[PBE0-D3(BJ) on r2SCAN+rVV10 geometries] a-AlN, reaction Al-N + H2 → Al-H + H-N of one molecule with one Al-N bond, at one 2.04 Å bond picked for a low transition state, with the attacked Al bonded to 4 N, and the leaving N to 4 Al at angles of 87°, 114° and 116° to the bond (remark: a learned potential made the glass): calculated Eg(Γ) before the molecule arrives = 4.21 eV, calculated Eg(Γ) of the cell in the reactant complex = 4.31 eV, calculated supercell bandgap at the Γ point in the transition state = 4.35 eV, calculated Eg (supercell, Γ, product state) = 4.39 eV
[r2SCAN+rVV10 on rescaled PBEsol geometries] nickel disilicide, (113) slab, fluorite structure, unreconstructed, terrace ending in a whole Si-Ni-Si layer, vicinal to (111), lowest-energy edge termination in PBEsol at midway chemical potentials, whose least coordinated atom is Si with 5 neighbours, stoichiometric (remark: not checked against measurements): E_vac − EF = 5.1 eV
[HSE06 ΔSCF on r2SCAN+rVV10 geometries] Si(100)-(2×1), with one H on each dimer atom, surface Si atom (bonded to 3 Si, and to Si of the adsorbate; level with the adsorbate-free surface's top heavy atom) beside the adsorbed product of the step Si-H* + SiH2I2 → Si-SiH2I* + HI, coverage 0.85 per nm² (remark: its lab check passed, but had no case like this; the product may have lower forms): Si 2p3/2 XPS binding energy referred to the vacuum level of the surface before adsorption and calibrated to a single measured peak = 104.09 eV, Si 2p3/2 BE shift from the substrate signal = 0.17 eV
[RPBE//r2SCAN+rVV10] α-AlF3(01-12) at its sixfold-coordinated site, ligand transfer F* + AlCl(CH3)2 → CH3* + AlFCl(CH3), which hands CH3 to a top Al atom (originally bonded to 6 F), 1.92 nm² cell (remark: not checked against measurements): adsorption energy E_ads prior to reaction, with negative values for exothermic adsorption = -1.01 eV, E_rxn, isolated reactants to isolated products = 0.16 eV, final-state energy before desorption, relative to the separated reactants = -1.36 eV, E_des of the gaseous product = 1.53 eV